DFT results

alpha-Mg₃Sb₂ was studied in r2SCAN+rVV10, where its crystal cohesive energy equals 2.69 eV/atom.
wolframite-type MgWO₄ (P2/c, no. 13) was studied in r2SCAN+rVV10, where its crystal cohesive energy equals 6.30 eV/atom.
Within DFT (r2SCAN), Zr₂Ga (I4/mcm, no. 140) is found to have a crystal cohesive energy of 5.27 eV/atom.
Within DFT (r2SCAN), tetragonal LaOCl is found to have a crystal cohesive energy of 6.19 eV/atom.
AlB2-type CrB₂ (P6/mmm, no. 191) was studied in DFT (r2SCAN), where its crystal cohesive energy equals 5.64 eV/atom.
Within diffusion Monte Carlo, 3R-ZrCl₂ (R3m, no. 160) (cell and ions relaxed in r2SCAN+rVV10) is found to have a crystal cohesive energy of 4.83 eV/atom.
Within DFT (r2SCAN), hedenbergite (CaFeSi₂O₆) is found to have a crystal cohesive energy of 6.11 eV/atom.
Within DFT (r2SCAN), Cr₅B₃ (I4/mcm, no. 140) is found to have a crystal cohesive energy of 4.78 eV/atom.
hexagonal CrH was studied in DFT (r2SCAN), where its crystal cohesive energy equals 2.87 eV/atom.
Within DFT (r2SCAN), monoclinic LaPO₄ is found to have a crystal cohesive energy of 6.41 eV/atom.
Cs₃Cu₂I₅ (Pnma, no. 62) was studied in DFT (r2SCAN), where its crystal cohesive energy equals 2.78 eV/atom.
B2 ScPt (Pm-3m) was studied in r2SCAN+rVV10, where its crystal cohesive energy equals 6.45 eV/atom.